Calculated properties

| Formula | Space group | Theory | Result |
|---|---|---|---|
| zirconium nitride bromide | No. 59 | r2SCAN+rVV10 | formation energy per atom -1.9 eV/atom |
| Na3AuPo2 | No. 167 | r2SCAN+rVV10 | net spin moment 0.0 μB per atom |
| BP, doped with 10^18.5 cm⁻³ Si, grown at 1000 °C with anion share 0 and 10^−1 bar of hydrogen, annealed at 600 °C | - | VASP (PBEsol) | log₁₀(p/cm⁻³) 18.26; decimal logarithm of the compensation charge density in cm⁻³ 14.49; supersaturation in energy terms -0.374 eV |
| TlMgP3O9 | No. 188 | DFT-r2SCAN | formation energy per atom -2.4 eV/atom |